[CCSD(T)//ωB97X-D3(BJ)] the gas-phase dissociation SiHF → SiF + H (remark: not checked against measurements): bond dissociation energy at 0 K = 3.16 eV
[r2SCAN-D4//ωB97X-D3(BJ)] the gas-phase dissociation Y(SMe)3 → Y(SMe)2 + SMe (remark: not checked against measurements): bond dissociation energy at 0 K = 3.79 eV
[ωB97M-V//ωB97X-D3(BJ)] the gas-phase dissociation Mo(C4H6) → Mo + 1,3-C4H6, ligand: butadiene (remark: not checked against measurements; a ground state's spin is unsure): bond dissociation energy at 0 K = 1.16 eV
[r2SCAN-D4//ωB97X-D3(BJ)] the gas-phase dissociation FeS2 → FeS + S (remark: not checked against measurements; a ground state's spin is unsure): bond dissociation energy at 0 K = 2.99 eV